Within PBE, the (010) surface of Te2As2S [C2/m] (7.7 Å film) is found to have an average distance from each atom to its closest neighbor of 2.465 angstrom, an extent of the slab's atomic coordinates along the surface normal of 6.402 angstrom and a shortest interatomic distance of 2.134 angstrom.
A (11-20) slab of RhCo [R-3m] (5.3-Å-thick slab) was studied in PBE, where its average distance from each atom to its closest neighbor equals 2.482 angstrom, its extent of the slab's atomic coordinates along the surface normal equals 3.912 angstrom and its shortest interatomic distance equals 2.439 angstrom.
A (001) slab of periclase (MgO) (10.4-Å-thick slab) was studied in LDA, where its average distance from each atom to its closest neighbor equals 2.075 angstrom, its extent of the slab's atomic coordinates along the surface normal equals 8.373 angstrom and its shortest interatomic distance equals 2.067 angstrom.
Within r2SCAN, the (001) surface of AgReO4 [I41/a] (5.7 Å film) is found to have an average distance from each atom to its closest neighbor of 1.861 angstrom, an extent of the slab's atomic coordinates along the surface normal of 4.947 angstrom and a shortest interatomic distance of 1.731 angstrom.